## monoclinic PbSn5Te6 (No. 12)
SCAN+rVV10 results
remark: doubtful: the gap is so narrow that the bands may be crossed or inverted
computed minimum direct energy gap: 0.115 eV

## orthorhombic MgRhZr(001) surface (No. 62), film thickness 16.3 Å
r2SCAN+rVV10 results
vacuum work function: 3.55 eV